Calculated properties

r2SCAN meta-GGA predicts that CuAu-ordered Ga₂AsP has an E_form of -0.48 eV/atom.
r2SCAN meta-GGA predicts that Mg6 Ni16 Si7(210) surface [Fm3̄m, No. 225] (no spin) has a surface formation energy of 2.05 J/m^2.
HSE06 hybrid DFT predicts that Ag2 Ge1 Hg1 S2 Se2 [Pc, No. 7] has a computed bandgap energy of 1.22 eV.
r2SCAN+D4 predicts that TaTeS [P21/m] has a compression modulus of 35 GPa.
r2SCAN+rVV10 predicts that As1 In1 Te3 [R3m, No. 160] has a density of 5.81 g/cc, an energy relative to competing phases of 61 meV per atom and a cohesive energy per atom of 2.78 eV/atom.
r2SCAN meta-GGA predicts that Ba16 Hf1 O48 Ti3 Zr12(001) surface [I4mm, No. 107] has a surface formation energy of 1.16 J/m^2.
r2SCAN meta-GGA predicts that C3 Ti1 Zr2(101̄2) surface [P3̄m1, No. 164] has an E_ads(F) from r2SCAN of -0.906 eV.
r2SCAN meta-GGA predicts that Cr7 O32 Sr8 W1 [P1, No. 1] has a density of 4.20 g/cc, an energy relative to competing phases of 9 meV per atom and a cohesive energy per atom of 5.45 eV/atom.